Q: What does r2SCAN meta-GGA give for the V_C–H complex in AlCTa2 (P63/mmc, #194) (nearest neighbors of H: 6 Ta)?
A: The ħω_min of the three H normal modes (frozen host) is 85 meV, the energy quantum of the second-highest of the three localised hydrogen vibrations with the host held fixed is 90 meV and the highest vibrational mode energy ħω of H (host atoms fixed) is 90 meV.

Q: What does r2SCAN meta-GGA give for Al on Zr's site next to a vacancy of O in HfZrO4 (Pc) (an ordered alloy, in its lowest form at each charge) (remark: its two charges lie on unlike sites or axes; not checked against measurements)?
A: The (1+/0) charge transition level above the VBM is 3.16 eV, the pressure coefficient of the (+1/0) transition level relative to the valence band maximum is -43 meV/GPa and the d[E_C − ε(+1/0)]/dP is 56 meV/GPa.

Task: estimate the r2SCAN meta-GGA result for an O atom (bonded to 3 In; 3.80 Å from the defect) at an O vacancy (charge +2; the missing O was bonded to 3 In and 1 Zn; nearest metals In at 2.2 Å, In at 2.2 Å, In at 2.4 Å, Zn at 2.9 Å and In at 3.6 Å) in amorphous 2:1:1 indium-gallium-zinc oxide (remark: not checked against measurements; a learned potential made the glass; includes a lasting rearrangement of the glass; without the cell's charged background, about 0.2 eV higher per unit of positive charge; with the core hole its sign may differ).
Answer: initial-state O 1s core-level binding energy shift relative to the O average in the defect-free film -0.02 eV and O 1s binding energy shift without final-state effects, relative to the same atom in the absence of the defect 0.31 eV

Task: estimate the PBE0-D3(BJ)//ωB97X-D3(BJ) result for the gas-phase oxygen transfer WOCl4 + CO → WCl4 + CO2 (remark: the same calculation in ωB97M-V missed its lab check on activation energies; a far lower saddle may exist; strong spin-orbit coupling is left out).
Answer: enthalpic barrier at 298 K from infinitely separated reactants along the triplet reaction path 307.6 kJ mol⁻¹